Simulation summary

rev-vdW-DF2 gives the band of the N-C stretch of CH2 bonded to C and N (mixed with the N-C stretch of CH3 bonded to N; the higher in wavenumber of 2 such; 2 modes per cell) at the reacting site after the step Hf(NEtMe)4 → Hf(NEtMe)3* + NEtMe* on clean (100) face of silicon with p(2×2)-ordered buckled dimers (supercell cross-section 1.2 nm²) (remark: the product may have lower forms) a mean length of the bonds involved in the stretch of 1.459 angstrom. HSE06 predicts that the Si interstitial (Si$_\text{i}$) in 2H-molybdenum(IV) sulfide (each chemical potential set to the energy per atom of the pure element) (remark: a lower state may be missing; not checked against measurements) has a formation energy (E$_F$ = E$_g$/2) of 3.38 eV, a ground-state defect charge for E$_F$ − E$_V$ = E$_g$/2 of 2 e, a formation energy (charge +2, Fermi level at VBM) of 1.93 eV, a formation energy (charge +1, Fermi level at VBM) of 2.75 eV and a formation energy (charge -2, Fermi level at VBM) of 5.85 eV. r2SCAN gives an In atom (bonded to 6 O at 2.09 to 2.26 Å) in amorphous In-Ga-Zn oxide (In:Ga:Zn = 1:1:2) (defect-free, quenched sample 2) (remark: such values missed their lab check, which had only other elements; a learned potential made the glass; the sign means little, as η is near 1) a C_Q(¹¹⁵In) of -216 MHz and an asymmetry η$_Q$ of the quadrupole coupling tensor of 0.98. HSE06 gives vacancy-compensated Y-doped Hf$_{0.25}$Zr$_{0.75}$O$_2$ (monoclinic, P21/c) with 12.5% Y on cation sites and 3.12% vacancies on O sites (stress-free, Zr$_{21}$Hf$_7$Y$_4$O$_{62}$ SQS supercell, one configuration) an orientationally averaged static dielectric constant, clamped cell of 18.4, a smallest principal component of the clamped static dielectric tensor of 16.1, an ε$_2$^S (static, ε$_1$^S ≤ ε$_2$^S ≤ ε$_3$^S, principal values) of 18.8 and a largest eigenvalue of the static dielectric tensor at fixed strain of 20.3. HSE06 (partly with r²SCAN force constants) + T-matrix and Boltzmann transport predicts that Hf-site Al (Al$_\text{Hf}$) in monoclinic hafnium dioxide (net charge -1 per defect, number density 1 x 10^20/cm^3, scattering by free charge carriers excluded) (remark: the same calculation in r2SCAN missed its lab check on dopants that give free carriers; the defect's scattering is probably a little low; the host's anharmonic force constants fit less well than usual) has a ⟨τ$_{ph}$-def⁻¹⟩ at 1.5 THz (IFC perturbation only) of 5.1 ns⁻¹, a ⟨τ$_{ph}$-def⁻¹⟩ at 2 THz (IFC perturbation only) of 47 ns⁻¹, a ⟨τ$_{ph}$-def⁻¹⟩ at 3 THz (IFC perturbation only) of 82 ns⁻¹, a ⟨τ$_{ph}$-def⁻¹⟩ at 4 THz (IFC perturbation only) of 66 ns⁻¹, a ⟨τ$_{ph}$-def⁻¹⟩ at 6 THz (IFC perturbation only) of 70 ns⁻¹ and a ⟨τ$_{ph}$-def⁻¹⟩ at 8 THz (IFC perturbation only) of 88 ns⁻¹. r2SCAN predicts that an O atom (bonded to 1 Ga and 2 Zn; 2.90 Å from the defect) at an O vacancy holding one H (charge -1; as H on metal; the missing O was bonded to 2 Ga and 1 Zn; nearest metals Ga at 1.6 Å, Ga at 1.7 Å, Zn at 2.1 Å, Zn at 2.6 Å and Zn at 3.5 Å) in amorphous Ga-Zn-O with Ga:Zn = 1:2 (remark: not checked against measurements; a learned potential made the glass; metals trap two of the electrons, and in HSE06 such forms are almost never as stable as charge +1; without the cell's charged background, about 0.2 eV higher per unit of positive charge; with the core hole its sign may differ) has an initial-state oxygen 1s core-electron binding energy minus its mean value in the film without defects of -0.28 eV and a ΔE$_B$(O 1s, initial state) with respect to the same site in the defect-free cell of -0.17 eV. r²SCAN+rVV10 gives the etch step (*O)3Si(OH) + HCl(g) → (*O)3SiCl + H2O(g) (HCl replacing OH) on α-quartz SiO2(10-10) with 7.6 vicinal silanols per nm² (1.31 nm² cell) (remark: charges from the smooth valence density) a transition-state Bader charge q of the reacting silicon atom of 3.16 e, a transition-state Bader charge q of the reacting oxygen atom of -1.36 e, a transition-state Bader charge q of the reacting chlorine atom of -0.74 e and a transition-state Bader charge q of the reacting hydrogen atom of 0.66 e. harmonic transition-state theory on rev-vdW-DF2 gives *CH$_2$CHC → *CHCHC + *H over Rh(111) (remark: this method missed its lab check on barriers) a decadic logarithm of the forward rate coefficient in s⁻¹ at 200 °C of 8.4, a decadic logarithm of the forward rate coefficient in s⁻¹ at 300 °C of 9.2, a decadic logarithm of the forward rate coefficient in s⁻¹ at 400 °C of 9.8 and a base-10 logarithm of the per-site reverse rate constant in s⁻¹ at 300 °C and unit coverages of 8.4. r2SCAN gives an O atom (bonded to 3 In and 1 Zn; 2.46 Å from the defect) at an O vacancy holding one H (charge -1; as H on metal; the missing O was bonded to 1 In, 1 Ga and 2 Zn; nearest metals Zn at 1.7 Å, Zn at 1.8 Å, Ga at 1.8 Å, In at 2.6 Å and Zn at 3.3 Å) in amorphous InGaZnO$_4$ cooled from the melt at 270 K/ps (remark: such values missed their lab check; a learned potential made the glass; it may ionize in a larger cell; metals trap two of the electrons, and in HSE06 such forms are almost never as stable as charge +1; the sign means little, as η is near 1) a C_Q (e²qQ/h) of ¹⁷O of -2.48 MHz and an asymmetry η$_Q$ of the quadrupole coupling tensor of 0.91. optB88-vdW//rev-vdW-DF2 gives the dissociation of adsorbed CH$_2$N into adsorbed HCN and H on the Al/Co-terminated CoAl(110) surface (remark: the same calculation in rev-vdW-DF2 missed its lab check) an intrinsic activation energy of the surface step, from the adsorbed reactant of 0.97 eV. HSE06 on r²SCAN geometries predicts that copper interstitial in amorphous Ge$_2$As$_3$Se$_5$ (q = 0, mean over supercells) (remark: not checked against measurements; a learned potential made the glass; charge or spin leaves the guest in some cells; the guest binds to a flaw of the glass in some cells) has a migration energy barrier to a distance of 10 Å, referenced to the lowest site of 0.81 eV. PBE0-D3(BJ)/SMD//B3LYP-D4 with no outer waters predicts that the binding of neutral H$_2$O$_2$ to [VO(O$_2$)(OH)(H$_2$O)$_3$] in water yielding [VO(HO$_2$)(O$_2$)(H$_2$O)] and 3 H$_2$O (ligand, in any protonation state: peroxide) (remark: not checked against measurements, and ωB97M-V/SMD's mean absolute error on binding constants is 8.1 log units) has a common logarithm of the reaction equilibrium constant at 25 °C of 9.7. RPBE on rescaled r²SCAN geometries predicts that interstitial S in Al3Sc [Pm-3m] (most stable site, S next to 5 Al, host Al displaced off the lattice sites, S taken from H2S with release of H2) (remark: not checked against measurements) has a solution energy without ZPE correction of 2.39 eV and a zero-point-corrected dissolution energy (zero-point term from r²SCAN) of 2.30 eV. B2GP-PLYP-D3(BJ)//ωB97X-D3(BJ) gives dissociative electron capture by gaseous CClI$_3$ to give CClI$_2$⁻ and atomic iodine (remark: not checked against measurements) a thermodynamic threshold (T = 0 K) of -0.60 eV. r²SCAN+rVV10 gives interstitial N at the coincidence interface of C54 TiSi2(001) with two sheets of graphene (one solute atom per 0.59 nm², matched at 1:4 surface cells, rotated by 0.1°, graphene strained by -2.8% and -3.4%, with a the shortest axis and c the longest) (remark: not checked against measurements; an idealized interface, with no sites tried inside the graphene) a ΔE$_{seg}$ for the preferred segregation site, vs an interstitial site in bulk TiSi$_2$ (<0 = bound) of -1.93 eV. optB88-vdW//rev-vdW-DF2 gives CHNH adsorbed on Si-terminated C49-TiSi2(021) (axes a < c < b) (remark: the same calculation in rev-vdW-DF2 missed its lab check) a formation energy (gas-phase references: CH$_4$, NH$_3$, H$_2$) of 0.98 eV. r²SCAN+rVV10 gives SiH2(NEt2)2 adsorbed on bare Cu(111) (coverage 0.67 × 10¹⁴ cm⁻², molecular state) a surface distortion energy of 0.14 eV, an E$_{def}$(adsorbate) of 1.15 eV, an interaction energy between the deformed adsorbate and the deformed surface of -3.08 eV and a non-local van der Waals contribution to the adsorption energy of -0.91 eV. rev-vdW-DF2 predicts that CH$_3$C on Ni(111) (cell cross-section 0.85 nm^2) has a Φ at 5.9 adsorbates per nm² of 3.64 eV, a mean Bader partial charge summed over each adsorbate, at 5.9 adsorbates per square nanometer of -0.34 e, a Φ at 7.1 adsorbates per nm² of 3.50 eV, a mean Bader partial charge summed over each adsorbate, at 7.1 adsorbates per square nanometer of -0.35 e, a Φ at 8.3 adsorbates per nm² of 3.38 eV and a mean Bader partial charge summed over each adsorbate, at 8.3 adsorbates per square nanometer of -0.35 e. LAK on r²SCAN geometries predicts that a Zn atom (bonded to 4 O; 4.00 Å from the defect) at an O vacancy (charge 0; the missing O was bonded to 4 Zn; nearest metals Zn at 1.7 Å, Zn at 1.9 Å, Zn at 2.1 Å, Zn at 2.8 Å and Zn at 2.9 Å) in amorphous In-Zn-O with In:Zn = 1:5 (remark: such values missed their lab check; a learned potential made the glass; it may ionize in a larger cell) has a ⁶⁷Zn NMR quadrupolar coupling parameter C_Q of 15.5 MHz. PBE0-D3(BJ)/SMD//B3LYP-D4 with no outer waters gives the aqueous equilibrium [Ru(H2O)6]²⁺ + C2H2N3⁻ ⇌ [Ru(C2H2N3)(H2O)5]⁺ + H2O (ligand, in any protonation state: 1,2,4-triazole) (remark: the same calculation in ωB97M-V/SMD missed its lab check; the method's mean absolute error on like measurements is 8.8 log units) a log K for binding at 25 °C of 18.3. transition-state theory with Eckart tunneling on PBE0-D3(BJ)//ωB97X-D3(BJ) gives the gas-phase ligand exchange SiH3N(CH3)2 + Zn(C2H5)2 → SiH3CH2CH3 + Zn(N(CH3)2)(C2H5) (remark: not checked against measurements) a log10 k at 100 °C (high-pressure limit, k in cm³ molecule⁻¹ s⁻¹) of -25.4, a log10 k at 200 °C (high-pressure limit, k in cm³ molecule⁻¹ s⁻¹) of -23.5, a log10 k at 300 °C (high-pressure limit, k in cm³ molecule⁻¹ s⁻¹) of -22.2 and a log10 k at 400 °C (high-pressure limit, k in cm³ molecule⁻¹ s⁻¹) of -21.3. r2SCAN gives 12.5 cat% Y-doped t-ZrO$_2$ (P42/nmc) with charge-compensating vacancies on 3.12% of the oxygen sites and dopants filling, one after another, neighboring cation layers normal to the polar-phase b axis (variable-cell relaxation to zero stress, Zr$_{28}$Y$_4$O$_{62}$ supercell) (remark: the tetragonal cell is distorted, and is tetragonal only on average) an ε$_∞$ (mean) of 4.90. r²SCAN+rVV10 predicts that a free-standing (111) film of 5 cation layers cut from monoclinic (P21/c) Hf0.5Zr0.5O2 (Hf and Zr in alternate planes, with 1 NH3 taken up on each face per 49 Å² cell) (remark: not checked against measurements) has an average bond length of 4-fold coordinated surface O of 2.21 angstrom and a mean Bader charge of 4-coordinate oxygen at the surface of -1.35 e. LC-ωPBE-D3(BJ)/SMD//B3LYP-D4 gives the aqueous-phase Ge–Ge cleavage reaction of GeHF$_2$-GeH$_3$ (a cluster model for Ge) with F⁻ (with 3 extra explicit water molecules and 1 M etchant, via an associative route) (remark: this method missed its lab check; no saddle was found, so a constrained structure stands in for it; in ωB97M-V/SMD it lies below a neighboring minimum, so is no barrier from that side) a Gibbs free energy change at 25 °C from the separated reactants to transition state 1 (Ge-F bond-forming step) of 35.6 kJ/mol.